First-principles data

1. RuH$_{3}$ (R-3c), pressurized to 8 GPa: DFT-PBE relative volume change -8.408 %
2. Hf5MoC4 (P-3m1), at 2 GPa: DFT-PBEsol relative volume change -1.238 %
3. ZnSnO$_{2}$ (P4mm), pressurized to 6 GPa: rev-vdW-DF2 relative volume change -16.12 %
4. VNbC$_{2}$ (P-6m2), pressurized to 15 GPa: DFT-PBE relative volume change -4.979 %
5. IrAg$_{2}$CuAl$_{2}$ (P-4m2), pressurized to 12 GPa: DFT-PBEsol relative volume change -8.193 %
6. Cd$_{3}$SnS$_{2}$Te$_{2}$ (P4/mmm), pressurized to 2 GPa: DFT-r2SCAN relative volume change -3.218 %
7. La$_{2}$ScAlO$_{6}$ (P4/mmm), pressurized to 2 GPa: DFT-r2SCAN relative volume change -1.036 %
8. W$_{2}$CSi (R-3m), pressurized to 1.5 GPa: DFT-r2SCAN relative volume change -0.552 %
9. Ta$_{5}$W$_{2}$C$_{7}$ (R-3m), pressurized to 2.5 GPa: DFT-r2SCAN relative volume change -0.701 %
10. TaNbCN (P3m1), pressurized to 7.5 GPa: DFT-PBEsol relative volume change -2.108 %
11. ZrTiS4 (P-4m2), at 4 GPa: DFT (LDA) relative volume change -3.437 %
12. Lu$_{2}$InGaSe$_{6}$ (P-6m2), pressurized to 3 GPa: DFT-PBEsol relative volume change -4.240 %
13. WS3 (P4/nmm), at 3 GPa: PBE+D3(BJ) relative volume change -8.921 %
14. HfW$_{2}$N$_{3}$ (P-3m1), pressurized to 8 GPa: DFT-PBE relative volume change -2.358 %
15. LuTiSeO6 (P312), at 12 GPa: DFT-PBE relative volume change -6.861 %
16. Ta$_{2}$NbVC$_{3}$ (R3m), pressurized to 5 GPa: DFT-PBEsol relative volume change -1.764 %
17. Sm2TiAlO6 (P4/mmm, tetragonal), external pressure of 1.5 GPa: DFT-PBE relative volume change -0.811 %
18. ilmenite-type magnesium metagermanate (R-3), pressurized to 6 GPa: DFT-PBEsol relative volume change -3.127 %
19. CdHgAsCl (P3m1), pressurized to 1.5 GPa: DFT-PBE relative volume change -4.641 %
20. NaAuBr2 (R-3m), at 2 GPa: DFT-r2SCAN relative volume change -5.237 %
21. PbSc$_{2}$TiO$_{6}$ (R32), pressurized to 9 GPa: DFT-r2SCAN relative volume change -6.225 %
22. ordered Si$_{0.5}$Ge$_{0.5}$ (P3m1), pressurized to 1 GPa: DFT-PBEsol relative volume change -1.179 %
23. CrFeCuGa (P4mm), pressurized to 16 GPa: DFT-PBE relative volume change -10.47 %
24. GaVS$_{4}$ (Cmmm), pressurized to 12 GPa: DFT-PBEsol relative volume change -10.40 %
25. magnesium orthosilicate (Mg$_{2}$SiO$_{4}$) (I4/mmm), pressurized to 10 GPa: DFT-PBE relative volume change -4.828 %
26. La$_{2}$AlAs$_{3}$ (P-6m2), pressurized to 2 GPa: DFT-PBEsol relative volume change -2.797 %
27. Y$_{3}$Ni$_{13}$B$_{2}$ (P6/mmm), pressurized to 3 GPa: DFT-PBEsol relative volume change -1.673 %
28. SrCaTi$_{2}$O$_{6}$ (P4/mmm), pressurized to 7.5 GPa: DFT-PBE relative volume change -3.905 %
29. GaAlNP (R3m), pressurized to 5 GPa: DFT-PBE relative volume change -4.451 %
30. GaVCGe (P3m1), pressurized to 1.5 GPa: DFT-PBEsol relative volume change -1.677 %
31. gallium(III) nitride (GaN), pressurized to 8 GPa: DFT-PBEsol relative volume change -3.827 %
32. ScAl$_{3}$O$_{6}$ (P-3m1), pressurized to 12 GPa: DFT-PBE relative volume change -5.196 %